Computed values

Formula  Case  Functional  Remark  Result
O-covered NiAl(110) at a coverage of 13.0 O atoms/nm², starting from the clean surface  simulation cell with a 0.92 nm² cross-section parallel to the surface  r2SCAN+rVV10  a rebuilt layer, which a real surface needn't reach; from a provisional projection; r2SCAN+rVV10's magnetism here may be an artefact  mean ICOHP of the intact back bonds to Al before the modification (surface Ni bonded to 1 O of the added atoms) -1.63 eV; mean ICOHP of the intact back bonds to Al after the modification (surface Ni bonded to 1 O of the added atoms) -0.78 eV
initially bare Al(100), after adsorbing 18.9 H per nm²  1.27 nm² cell  r2SCAN+rVV10  from a provisional projection  mean ICOHP of the intact back bonds to Al before the modification (surface Al bonded to 3 H of the added atoms) -2.06 eV; mean ICOHP of the intact back bonds to Al after the modification (surface Al bonded to 3 H of the added atoms) -1.54 eV